Calculated properties

[TM] SnHfS2Se2 [C2] (remark: doubtful: it includes the strain energy of another functional's geometry): formation energy = -0.76 eV per atom